First-principles data

CoNiBe2 (110) in I4/mmm, tetragonal, without spin polarization
functional: DFT-r2SCAN
surface formation energy: 3.0 J/m2

LiSb2 (310) in Fm-3m, cubic
functional: r2SCAN+rVV10
surface formation energy: 0.3 J/m2

Zr4Pt2N (311) in Fd-3m, cubic
functional: DFT-r2SCAN
surface formation energy: 2.1 J/m2

ordered NbSe0.25S0.75 (10-10) in P-6m2, hexagonal
functional: DFT-PBEsol
surface formation energy: 1.1 J/m2

Be7SiN6 (310) in C222, orthorhombic
functional: DFT-r2SCAN
surface formation energy: 1.7 J/m2

spinel zinc gallate (311) in Fd-3m, cubic
functional: DFT-r2SCAN
remark: may be polar
surface formation energy: 1.6 J/m2

Ni2Al3Si (201) in P-4m2, tetragonal, without spin polarization
functional: DFT-r2SCAN
surface formation energy: 1.7 J/m2

AlSi3C3N (0001) in P3m1, trigonal
functional: DFT-r2SCAN
remark: may be polar
surface formation energy: 3.8 J/m2